DFT results

Within DFT-r2SCAN, a (100)-oriented Cd4MgS5 surface (I-4m2, #119) (slab thickness = 6.2 Å) is found to have a surface energy of 0.54 J/m².